{"formula": "Mo2TcSe4", "sg": "#2", "xc": "r²SCAN+rVV10", "bulk modulus [GPa]": 47}
{"formula": "perovskite NdRhO3", "xc": "r²SCAN", "bulk modulus [GPa]": 201}
{"formula": "Ti2Bi", "sg": "I4/mmm", "xc": "PBEsol", "bulk modulus [GPa]": 92}
{"formula": "Hf2ZrN4", "sg": "Pnma", "xc": "r²SCAN", "bulk modulus [GPa]": 196}
{"formula": "La2Ni2O5", "sg": "#15", "xc": "r²SCAN+U", "bulk modulus [GPa]": 136}
{"formula": "Ti2PbC", "sg": "#194", "xc": "r²SCAN", "bulk modulus [GPa]": 129}
{"formula": "CaMg8", "sg": "#139", "xc": "r²SCAN", "bulk modulus [GPa]": 35}
{"formula": "AuSb", "sg": "Fm-3m", "xc": "r²SCAN+rVV10", "bulk modulus [GPa]": 100}
{"formula": "scrutinyite (lead(IV) oxide)", "xc": "r²SCAN", "bulk modulus [GPa]": 125, "experiment": "bulk modulus = 141 GPa (II)"}
{"formula": "SmPdHg", "sg": "#189", "xc": "r²SCAN+rVV10", "bulk modulus [GPa]": 99}
{"formula": "MnFeAl", "sg": "#129", "xc": "r²SCAN", "bulk modulus [GPa]": 107}
{"formula": "Al4GeO8", "sg": "C2/m", "xc": "r²SCAN", "bulk modulus [GPa]": 193}
{"formula": "Ga2VO4", "sg": "#91", "xc": "r²SCAN+U", "bulk modulus [GPa]": 203}
{"formula": "Mg3Ti2O7", "sg": "Cmc21", "xc": "r²SCAN", "bulk modulus [GPa]": 170}
{"formula": "luzonite-type In0.75Ga0.25As", "sg": "#215", "xc": "r²SCAN+rVV10", "bulk modulus [GPa]": 63}
{"formula": "La2In3Bi3", "sg": "Pmmm", "xc": "r²SCAN+rVV10", "bulk modulus [GPa]": 55}
{"formula": "Fe8Co2Ga", "sg": "#160", "xc": "r²SCAN", "bulk modulus [GPa]": 179}
{"formula": "Ta2Te3", "sg": "C2/m", "xc": "r²SCAN+rVV10", "bulk modulus [GPa]": 43}
{"formula": "ordered Ta0.5Nb0.5B", "sg": "#38", "xc": "r²SCAN", "bulk modulus [GPa]": 287}
{"formula": "praseodymium diphosphide (PrP2)", "sg": "#14", "xc": "r²SCAN+rVV10", "bulk modulus [GPa]": 82}
{"formula": "RuRh2", "sg": "#139", "xc": "r²SCAN", "bulk modulus [GPa]": 298}
{"formula": "Mg5CdS6", "sg": "#157", "xc": "r²SCAN", "bulk modulus [GPa]": 60}
{"formula": "samarium calcium oxoborate (Ca4SmO(BO3)3)", "sg": "#8", "xc": "r²SCAN", "bulk modulus [GPa]": 107}
{"formula": "Ga2SnBi2", "sg": "#139", "xc": "r²SCAN+rVV10", "bulk modulus [GPa]": 55}
{"formula": "SrZnSnSe4", "sg": "#40", "xc": "r²SCAN", "bulk modulus [GPa]": 34}
{"formula": "PrBi2O4Br", "sg": "#123", "xc": "r²SCAN+rVV10", "bulk modulus [GPa]": 74}
{"formula": "SrCa2Rh", "sg": "#62", "xc": "r²SCAN", "bulk modulus [GPa]": 29}
{"formula": "LiPd5", "sg": "#12", "xc": "r²SCAN", "bulk modulus [GPa]": 150}
{"formula": "Li2PdGa", "sg": "#216", "xc": "r²SCAN", "bulk modulus [GPa]": 75}
{"formula": "ZrMoN2", "sg": "#62", "xc": "r²SCAN", "bulk modulus [GPa]": 291}
{"formula": "Ge3P4", "sg": "#121", "xc": "r²SCAN", "bulk modulus [GPa]": 58}
{"formula": "PdSnAs", "sg": "#14", "xc": "r²SCAN+rVV10", "bulk modulus [GPa]": 102}